PBEsol gives the (100) surface of PuIr2Si2 (space group P4/nmm) (4.1 Å film) (remark: not the ground state; doubtful: the result may have an error that comes from the set-up or the analysis) a largest spin moment on one atom of 4.854 μB.

PBEsol predicts that the (001) surface of Gd2SCl4 (space group C2/c) (10.3 Å film) has a largest spin moment on one atom of 6.921 μB.

LDA gives a neutral H interstitial in NaBaGaF6 (space group P312) (27-atom cell) (remark: doubtful: differences from other cells or methods may come from unequal k-meshes, smearings or other settings) a largest spin moment on one atom of 0.238 μB.

vdW-DF-cx gives Sr6V4AsO15 (space group R3m, No. 160) a largest spin moment on one atom of 0.648 μB.

r2SCAN gives CsCdVCl6 (space group P312) a largest spin moment on one atom of 1.860 μB.

HSE06 predicts that the point defect Ag_In in InNbO4 (space group P2/c, No. 13) (with 25% silver) has a largest spin moment on one atom of 0.861 μB.

HSE06 predicts that MgLa2VO6 (space group R-3, No. 148) has a largest spin moment on one atom of 0.834 μB.

PBEsol gives the point defect N_O (5-fold site) in Ca6TiO8 (space group Fm-3m, No. 225) (with 6.25% nitrogen) (remark: doubtful: two programs disagree under PBEsol) a largest spin moment on one atom of 0.482 μB.